First-principles data

Crystal & Space group & System & Method & Remark & Calculated band gap E$_g$ [eV] & lab value \\
\hline
Cr$_4$Mn$_2$CAs & P$\bar{3}$m1 & - & DFT-HSE06 & - & 0.0 & - \\
Ni$_5$CuAl$_4$ & P4/mmm & on the lattice of Ni5CuGa4 & N12 & - & 0.0 & - \\
Li6PO5I & F-43m & - & GW (G0W0@HSE06) & - & 8.4 & - \\
SO2 & P42/mbc & - & M11 & - & 11.5 & - \\
Gd$_3$AsO$_7$ & C222$_1$ & on the lattice of Gd3NbO7 & DFT-HSE06 & - & 3.7 & - \\
VSCl & C2/m & - & rev-vdW-DF2+SOC & - & 0.0 & - \\
Kr (krypton) & Fm$\bar{3}$m & - & HSE06+D3 & - & 8.7 & Kr (solid, Fm-3m): band gap = 11.61 eV \\
CrSCl (chromium sulfide chloride) & Pmmn & +1% biaxial strain in the (001) plane & DFT-HSE06 & doubtful & 1.7 & - \\
ReTe$_2$Cl$_{12}$ & P$\bar{1}$ & +2.4% uniaxial strain along [001] & GW (G0W0@r2SCAN) & - & 2.6 & - \\
Yb6TaO12 & R-3 & - & DFT-PBEsol & 4f levels left out & 0.0 & - \\
3R graphite (carbon) & - & +1.5% uniaxial strain along [11-20] & HSEsol & - & 0.0 & unstrained C (phase not stated): band gap = 5.48 eV (extrapolated to 0 K) \\
VMoPd8 & P4/m & - & DFT-PBEsol & - & 0.0 & - \\
AgSc4AlSe8 & P-42m & +2.4% uniaxial strain along [100] & DFT-HSE06 & - & 2.6 & - \\
NaLiWO$_4$ & I$\bar{4}$ & on the lattice of NaLiCrO4 & DFT-HSE06 & - & 6.9 & - \\
A15 V$_3$Pt & - & at 1.5 GPa & DFT-HSE06 & - & 0.0 & V3Pt (A15, Pm-3n) at ambient pressure: band gap = 0 eV (a metal, no gap) \\
Zr$_4$Ta$_2$SiC$_4$ & C2/m & at 4 GPa & vdW-DF-cx & - & 0.0 & - \\
Na$_2$SeO$_4$ (sodium selenate) & Cmcm & +0.75% uniaxial strain along [010] & HSE06@PBE & - & 5.5 & - \\
ordered Mg$_{0.5}$Cd$_{0.5}$S & Pmn2$_1$ & - & DFT-HSE06 & - & 3.1 & - \\
Pt2ZnGe2 & P-3m1 & at 4 GPa & DFT-HSE06 & - & 0.0 & - \\
C$_3$H$_6$O & P2$_1$/c & - & HSE06+D3(BJ) & - & 5.3 & - \\
CdSbSe$_2$Cl & C2/m & on the lattice of CdSbS2Cl & DFT-HSE06 & - & 2.0 & - \\
Al8P5As3 & Amm2 & on the lattice of Al8P5Sb3 & mTASK & - & 2.8 & - \\
PS$_2$ & P$\bar{3}$m1 & - & HSE06+D3(BJ) & - & 0.0 & - \\
Mo2 S8 Ti1 W1 & Imm2 & - & TASK & - & 0.0 & - \\
Cr6C5 & C2/m & - & HISS+SOC & - & 0.0 & - \\
Au$_3$InSb$_2$ & Cmcm & -1% uniaxial strain along [100] & DFT-r2SCAN & - & 0.0 & - \\
C10Br22 & P-1 & -0.8% biaxial strain in the (100) plane & HSE06+D3(BJ) & - & 0.0 & - \\
Cs$_3$TaSe$_3$Te & Cmc2$_1$ & on the lattice of Rb3TaSe3Te & HSE12s & - & 2.8 & - \\
IrBO$_3$ & R$\bar{3}$c & - & DFT-HSE06 & - & 3.6 & - \\
Lu$_3$ScSb$_4$ & Pm$\bar{3}$m & -1.5% uniaxial strain along [111] & rMS-RPBEl & - & 0.0 & - \\
Tl$_2$HgSnS$_4$ & C2 & - & DFT-HSE06 & - & 2.3 & - \\
SbB$_2$NAs$_2$ & Imm2 & at 2 GPa & MS-B86bl & - & 0.0 & - \\